Computed values

compound & symmetry & system & functional & remark & result \\
\hline
intermetallic SrCuZn$_{3}$ & C2/c, monoclinic & Ba-for-Sr substitution (Ba$_{\mathrm{Sr}}$), on 1 of 6 sublattice sites & r2SCAN+SOC & doubtful: it includes the strain energy of another functional's geometry & substitution energy 0.31 eV \\
zirconium niobium nitride (ZrNb$_{3}$N$_{4}$) & P$\bar{6}$m2, hexagonal & (11$\bar{2}$0) slab, 7.5 Å thick layer & HSE & - & WF 3.86 eV \\
potassium gold silver oxide (K$_{2}$AuAgO$_{4}$) & Pm, monoclinic & Cu-for-Ag substitution (Cu$_{\mathrm{Ag}}$), on 1 of 4 sublattice sites & MACE-MPA-0 (machine-learned potential) & - & substitution energy -1.24 eV \\
intermetallic NiAu$_{4}$ (110) surface & I4/m, tetragonal & 13.4 Å thick layer & GGA-PBEsol & - & WF 5.19 eV \\